1. Sb₂SeTe₂, sheet: r²SCAN+D3(BJ) theoretical smallest direct gap 1.018 eV
2. SnBiSbTe₄, sheet, two layers, turned 180°, Te over Sb: GGA-PBEsol theoretical smallest direct gap 0.443 eV
3. ordered AlTe₀.₅Se₀.₅, sheet, two layers, turned 180°, Se over a hollow: PBE+D3(BJ) theoretical smallest direct gap 1.765 eV
4. Bi₂Te₃ (bismuth(III) telluride), sheet, two layers, turned 180°, Te over Te: HSEsol theoretical smallest direct gap 1.298 eV
5. In2TeSe, sheet, two layers, turned 180°, Se over In: HSE theoretical smallest direct gap 1.590 eV
6. MoS2, sheet, two layers, turned 180°, S over Mo: HSEsol theoretical smallest direct gap 2.367 eV
7. InS, sheet, two layers, parallel, S over S: optB88-vdW theoretical smallest direct gap 1.490 eV
8. WSeTe, sheet, two layers, parallel, Te over a hollow: HSE theoretical smallest direct gap 1.434 eV
9. Bi₂S₃ (bismuth(III) sulfide), sheet: LDA (VWN) theoretical smallest direct gap 1.392 eV
10. MoSe₂ (molybdenum diselenide), sheet, two layers, turned 180°, Se over a hollow: HSE06@PBE theoretical smallest direct gap 2.121 eV
11. BiSbSTe₂, sheet: r²SCAN+D4 theoretical smallest direct gap 1.350 eV
12. SnZnSe₂, sheet, two layers, parallel, Se over Zn: DFT-LDA theoretical smallest direct gap 0.946 eV
13. GaSe (gallium(II) selenide), sheet, two layers, parallel, Se over Se: DFT-LDA theoretical smallest direct gap 1.834 eV
14. WS₂ (tungsten disulphide), sheet, two layers, parallel, S over a hollow: r²SCAN theoretical smallest direct gap 1.912 eV
15. CdCl₂ (cadmium(II) chloride), sheet, two layers, turned 180°, Cl over Cl: HSE theoretical smallest direct gap 5.229 eV
16. BiSbSe₃, sheet: HSE theoretical smallest direct gap 1.501 eV
17. WTe2, sheet: TPSS theoretical smallest direct gap 1.118 eV
18. BSb (boron antimonide), sheet, two layers, parallel, Sb over B: rev-vdW-DF2 theoretical smallest direct gap 0.420 eV
19. MoTe₂ (molybdenum ditelluride), sheet, two layers, turned 180°, Te over Te: HSEsol theoretical smallest direct gap 1.654 eV
20. MoSTe, sheet, two layers, parallel, S over a hollow: HSEsol theoretical smallest direct gap 0.710 eV
21. Bi₂Se₃ (bismuth(III) selenide), sheet, two layers, turned 180°, Se over Bi: DFT-LDA theoretical smallest direct gap 0.513 eV
22. ordered GaSe₀.₅S₀.₅, sheet, two layers, turned 180°, S over a hollow: HSE06@PBE theoretical smallest direct gap 2.518 eV
23. WSTe, sheet: DFT-LDA theoretical smallest direct gap 1.709 eV